Computed values

crystal & system & functional & remark & binding energy with respect to atomic H (positive = exothermic binding), q = +1 → +1 [eV] & binding energy (positive if bound) relative to a free H atom (Fermi level at the VBM of β-Ga2O3) [eV] \\
\hline
N on O's site with added H near the interface of amorphous Al2O3 on β-Ga2O3(-201) & 3.3 Å into the β-Ga2O3 from interface 1 & r²SCAN & one site in one model; the passivant doesn't stay bonded at the defect; not checked against measurements & 4.30 & 3.94 \\